Computed values

Formula	Symmetry	Case	Method	Remark	Result
rhombohedral FeMnSSe	R3m	-	DFT-PBEsol	-	density of states within about 0.2 eV of the Fermi level 0.490 states/eV per atom; mean Fermi velocity 3.086 10⁵ m/s; spin polarisation near the Fermi level 46.76 %; largest spin moment on one atom 3.332 μB
monoclinic WCrB₈	C2/m	under biaxial strain of +1.2% in the (001) plane	DFT-PBE	-	density of states within about 0.2 eV of the Fermi level 0.122 states/eV per atom; energy relative to the unstrained cell 4.339 meV/atom; mean in-plane stress, positive in tension 7.217 GPa
rhombohedral Pt₃ISn₂N	R3m	-	rSCAN	doubtful	density of states within about 0.2 eV of the Fermi level 0.216 states/eV per atom
orthorhombic Zr₃WRu₂Si₃	Amm2	under biaxial strain of +3% in the (001) plane	DFT-PBE	-	density of states within about 0.2 eV of the Fermi level 0.432 states/eV per atom; energy relative to the unstrained cell 28.97 meV/atom; mean in-plane stress, positive in tension 8.966 GPa
tetragonal Mg₂In₃As₃	P4mm	-	DFT-PBE	doubtful	density of states within about 0.2 eV of the Fermi level 0.363 states/eV per atom
trigonal ZrMoN₂	P3̄m1	uniaxial [11̄00] strain of -1%	DFT-r2SCAN	-	density of states within about 0.2 eV of the Fermi level 0.301 states/eV per atom; mean Fermi velocity 3.644 10⁵ m/s
hexagonal WSiC₂	P6₃mc	under biaxial strain of -3% in the (0001) plane	DFT-PBEsol	-	density of states within about 0.2 eV of the Fermi level 0.465 states/eV per atom; mean in-plane stress, positive in tension -16.45 GPa
Ti3AlSi	Pm-3m	-	DFT-r2SCAN	-	density of states within about 0.2 eV of the Fermi level 0.781 states/eV per atom
body-centered cubic aluminum	-	-	DFT (LDA)	-	density of states within about 0.2 eV of the Fermi level 0.423 states/eV per atom; mean Fermi velocity 16.57 10⁵ m/s
CSi3	P3m1	+5.4% shear strain between [0001] and [1-100]	DFT (LDA)	-	density of states within about 0.2 eV of the Fermi level 0.228 states/eV per atom; mean Fermi velocity 5.533 10⁵ m/s; energy relative to the unstrained cell 8.914 meV/atom; shear stress 3.709 GPa
trigonal FeCoSi	P3̄m1	under biaxial strain of +1.2% in the (0001) plane	DFT-PBE	doubtful	density of states within about 0.2 eV of the Fermi level 0.479 states/eV per atom; spin polarisation near the Fermi level 7.75 %; energy relative to the unstrained cell 4.030 meV/atom
Re3B	Cmcm	-	PW91	-	density of states within about 0.2 eV of the Fermi level 0.556 states/eV per atom
tetragonal TiNbO₄	I4̄m2	-	DFT-r2SCAN	-	density of states within about 0.2 eV of the Fermi level 0.425 states/eV per atom; spin polarisation near the Fermi level 78.52 %; largest spin moment on one atom 0.506 μB
orthorhombic Co₃Ir	Pmm2	-	DFT-PBEsol	doubtful	density of states within about 0.2 eV of the Fermi level 1.143 states/eV per atom; spin polarisation near the Fermi level -5.52 %
gamma''-iron mononitride	-	-	AM05	-	density of states within about 0.2 eV of the Fermi level 0.678 states/eV per atom; mean Fermi velocity 3.580 10⁵ m/s
trigonal Pb₂GeSn	P3m1	-	DFT-r2SCAN	-	density of states within about 0.2 eV of the Fermi level 0.315 states/eV per atom